formula & symmetry & case & functional & remark & electron-phonon resistivity at 300 K [μΩ cm] \\
\hline
LaYGa2Si2 & P-3m1, no. 164 & on the lattice of LaYGa2Al2 & GGA-PBEsol & - & 42.0 \\
Sc3Ru2In3 & P-62m, no. 189 & - & GGA-PBEsol & - & 40.1 \\
HfCoP & P-62m, no. 189 & - & GGA-PBEsol & doubtful & 115.1 \\
TaIr7 & Fm-3m, no. 225 & - & GGA-PBEsol & - & 9.7 \\
Zr2AuP & Amm2, no. 38 & - & GGA-PBEsol & - & 65.5 \\
TiV2Ru & F-43m & - & r2SCAN meta-GGA & - & 15.2 \\
Ba4O3F & Pm-3m, no. 221 & - & GGA-PBEsol & - & 37.1 \\
BaRhSi2 & R-3m, no. 166 & - & GGA-PBEsol & - & 51.3 \\
VRh2Cu & Ama2, no. 40 & - & GGA-PBEsol & - & 44.8 \\
Au2Cu & I4/mmm, no. 139 & - & r2SCAN meta-GGA & - & 3.4 \\
ScZr2N2 & Immm, no. 71 & - & r2SCAN meta-GGA & - & 41.3 \\
TaNbAl & I4mm, no. 107 & - & r2SCAN meta-GGA & - & 60.9 \\
Ti3W5 & Cmmm, no. 65 & - & r2SCAN meta-GGA & - & 20.5 \\
LaZnCu4 & F-43m & on the lattice of LaAuCu4 & GGA-PBEsol & - & 32.7 \\
ScIr2In & Fm-3m & on the lattice of ScNi2In & r2SCAN meta-GGA & - & 6.4 \\
CoAuSn4 & P4/mmm, no. 123 & - & r2SCAN meta-GGA & - & 18.5 \\